DFT results

| Compound | Space group | Case | Functional | Remark | Net spin moment of the cell [μB] | Largest spin moment on one atom [μB] |
|---|---|---|---|---|---|---|
| GeSi2N4 | Cc, no. 9 | C_N (site 2 of 4), 6.25% C substitution | PBE | - | 1 | 0.353 |
| HfZrTi2O8 | Cm, no. 8 | substitutional vanadium on the Ti site (site 1 of 2), on 1 of 6 sublattice sites | PBE+U | - | 1 | 0.975 |
| BiTeCl | P63mc | neutral Cl vacancy, under +1.6% of biaxial strain in the (0001) plane (on the ordered crystal's own axes), 24-atom cell | PBE+D4 | doubtful: the moment doesn't fit the electron count, so bands are partly filled on this k-mesh | 0.527 | 0.219 |
| VSeO4 | P21/c | neutral O vacancy (next to 1 Se and 2 V), 48-atom cell | r2SCAN | - | 8 | 0.717 |